First-principles data

Mg4IrPtAl2 in No. 187, Ag_{Pt}, 1-in-4 replacement | OFR2 (remark: doubtful: it includes the strain energy of another functional's geometry) | substitutional energy 2.2 eV